First-principles data

formula; symmetry; functional; result
Rb3Ac2PuTe6; C2/m; r²SCAN+rVV10; "me* (DOS) 11 m0; electron effective density of states (Nc) at 300 K 8.8e+20 per cm³; energy of the next same-spin conduction band above the lowest conduction band 0.00 eV; separation between the spin-up and spin-down conduction band minima 0.90 eV; valence-band hole effective mass 8.2 m0; mh* (DOS) 2.9 m0"
Ca4Ce3PuN8; R-3m; DFT-r2SCAN; "me* (DOS) 13 m0; electron effective density of states (Nc) at 300 K 1.1e+21 per cm³; energy of the next same-spin conduction band above the lowest conduction band 0.00 eV; separation between the spin-up and spin-down conduction band minima 0.10 eV; valence-band hole effective mass 1.6 m0; mh* (DOS) 1.4 m0"
TiSnS3; Pnma; r²SCAN+rVV10; "me* (DOS) 2.6 m0; electron effective density of states (Nc) at 300 K 1.1e+20 per cm³; energy difference between the first and second conduction bands 0.00 eV; valence-band hole effective mass 0.60 m0; mh* (DOS) 0.97 m0; effective density of states in the valence band at 300 K 2.4e+19 per cm³"
Pb7Cl2F12; P-6; DFT-r2SCAN; "me* (DOS) 3.6 m0; electron effective density of states (Nc) at 300 K 1.7e+20 per cm³; energy difference between the first and second conduction bands 0.07 eV; valence-band hole effective mass 5.3 m0; mh* (DOS) 5.2 m0; effective density of states in the valence band at 300 K 3e+20 per cm³"
C₁₆H₁₆BFeP; P1̄; r²SCAN+rVV10; "me* (DOS) 11 m0; electron effective density of states (Nc) at 300 K 8.8e+20 per cm³; energy difference between the first and second conduction bands 0.01 eV; mh* (DOS) 15 m0; effective density of states in the valence band at 300 K 1.5e+21 per cm³; ΔE(VB1–VB2) 0.01 eV"
CdBeTe₂; Pmn2₁; r²SCAN+rVV10; "me* (DOS) 0.51 m0; electron effective density of states (Nc) at 300 K 9.1e+18 per cm³; energy difference between the first and second conduction bands 0.17 eV; valence-band hole effective mass 0.50 m0; mh* (DOS) 1.5 m0; effective density of states in the valence band at 300 K 4.5e+19 per cm³"
Fr₃(SO₄)₂; C2/m; DFT-r2SCAN; "me* (DOS) 11 m0; electron effective density of states (Nc) at 300 K 9.4e+20 per cm³; valence-band hole effective mass 16 m0; mh* (DOS) 10 m0; effective density of states in the valence band at 300 K 8.5e+20 per cm³; energy separation to the next valence band of the same spin 0.07 eV"
Mg₂(Se₂O₅)(SeO₃); P1̄; DFT-r2SCAN; "me* (DOS) 4.9 m0; electron effective density of states (Nc) at 300 K 2.7e+20 per cm³; energy difference between the first and second conduction bands 0.13 eV; valence-band hole effective mass 6.3 m0; mh* (DOS) 7.4 m0; effective density of states in the valence band at 300 K 5e+20 per cm³"
Sr₄(BO₃)₂(O₂); P1̄; DFT-r2SCAN; "me* (DOS) 0.87 m0; electron effective density of states (Nc) at 300 K 2e+19 per cm³; energy difference between the first and second conduction bands 0.60 eV; valence-band hole effective mass 19 m0; mh* (DOS) 9.9 m0; effective density of states in the valence band at 300 K 7.8e+20 per cm³"
YNbPd₂Sn₂; Pmn2₁; DFT-r2SCAN; "me* (DOS) 1.4 m0; electron effective density of states (Nc) at 300 K 4e+19 per cm³; energy difference between the first and second conduction bands 0.00 eV; valence-band hole effective mass 0.91 m0; mh* (DOS) 1.5 m0; effective density of states in the valence band at 300 K 4.6e+19 per cm³"
BaErCuS3; Cmcm; DFT-r2SCAN; "me* (DOS) 0.64 m0; electron effective density of states (Nc) at 300 K 1.3e+19 per cm³; energy difference between the first and second conduction bands 0.54 eV; valence-band hole effective mass 0.98 m0; mh* (DOS) 1.1 m0; effective density of states in the valence band at 300 K 2.8e+19 per cm³"
CsRb2AlF6; R-3m; DFT-r2SCAN; "me* (DOS) 0.64 m0; electron effective density of states (Nc) at 300 K 1.3e+19 per cm³; energy difference between the first and second conduction bands 1.96 eV; valence-band hole effective mass 15 m0; mh* (DOS) 29 m0; effective density of states in the valence band at 300 K 4e+21 per cm³"
Na3Sc3UTe8; R-3m; r²SCAN+rVV10; "me* (DOS) 2.6 m0; electron effective density of states (Nc) at 300 K 1e+20 per cm³; energy of the next same-spin conduction band above the lowest conduction band 0.24 eV; valence-band hole effective mass 0.81 m0; mh* (DOS) 1.5 m0; effective density of states in the valence band at 300 K 4.5e+19 per cm³"
Ag2HgGeSe3S; Cm; r²SCAN+rVV10; "me* (DOS) 0.11 m0; electron effective density of states (Nc) at 300 K 8.7e+17 per cm³; energy difference between the first and second conduction bands 2.00 eV; valence-band hole effective mass 0.54 m0; mh* (DOS) 0.89 m0; effective density of states in the valence band at 300 K 2.1e+19 per cm³"
C₆H₁₂K₂MnN₈O₁₆; P1̄; r²SCAN+U+rVV10; "me* (DOS) 5.0 m0; electron effective density of states (Nc) at 300 K 2.8e+20 per cm³; energy of the next same-spin conduction band above the lowest conduction band 0.14 eV; separation between the spin-up and spin-down conduction band minima 0.02 eV; valence-band hole effective mass 8.7 m0; mh* (DOS) 6.8 m0"
CsTh₂(PO₄)₃; C2/c; DFT-r2SCAN; "me* (DOS) 20 m0; electron effective density of states (Nc) at 300 K 2.3e+21 per cm³; energy difference between the first and second conduction bands 0.00 eV; valence-band hole effective mass 4.4 m0; mh* (DOS) 5.4 m0; effective density of states in the valence band at 300 K 3.2e+20 per cm³"